{"formula": "amorphous phase of In-Ga-Zn-O with 5:1:6 cation stoichiometry", "case": "12 non-hydroxyl O atoms (those within 4 Å of the defect) at interstitial H (charge +1; as a hydroxyl; nearest metals Zn at 2.4 Å, Ga at 2.6 Å, Zn at 2.6 Å, Zn at 2.7 Å and In at 2.8 Å)", "xc": "r²SCAN", "remark": "not checked against measurements; a learned potential made the glass; without the cell's charged background, about 0.2 eV higher per unit of positive charge", "average initial-state O 1s BE shift vs. the same atoms in the defect-free cell [eV]": 0.10}
{"formula": "amorphous phase of In-Ga-Zn-O with 3:2:1 cation stoichiometry", "case": "16 O atoms (those within 4 Å of the defect) at an O vacancy holding one H (charge -1; as H on metal; the missing O was bonded to 2 In and 1 Ga; nearest metals Ga at 1.7 Å, In at 1.8 Å, In at 2.2 Å, Ga at 3.1 Å and Ga at 3.4 Å)", "xc": "r²SCAN", "remark": "not checked against measurements; a learned potential made the glass; it may ionize in a larger cell; metals trap two of the electrons, and in HSE06 such forms are almost never as stable as charge +1; without the cell's charged background, about 0.2 eV higher per unit of positive charge", "average initial-state O 1s BE shift vs. the same atoms in the defect-free cell [eV]": -0.13}